DFT results

compound & system & functional & remark & result \\
\hline
bare α-Al2O3 (0001) slab & one impact of a neutral 25 eV Ar atom, incident along the normal, aimed at a point 0.1 Å from the highest Al atom, on a line that passes 0.10 Å from Al at the top and 1.61 Å from O 0.1 Å below the top, slab at 0 K & r²SCAN molecular dynamics & not checked against measurements; one trajectory, not a mean & kinetic energy of the reflected Ar 1.78 eV; share of its energy that the reflected Ar keeps 7.1 %; exit angle of the reflected Ar (from the normal) 5 degrees; scattering angle of the reflected Ar (from its incident direction) 175 degrees \\
rearranged amorphous Si3N4 with NH2 and NH groups & one impact of a neutral 50 eV Ar atom, incident 55° off normal, on a line 1.34 Å from H 2.4 Å below the top and 1.36 Å from N 3.0 Å below the top, slab at 0 K & PBEsol molecular dynamics & not checked against measurements; one trajectory, not a mean; a learned potential made the glass & kinetic energy of the reflected Ar 12.88 eV; share of its energy that the reflected Ar keeps 25.8 % \\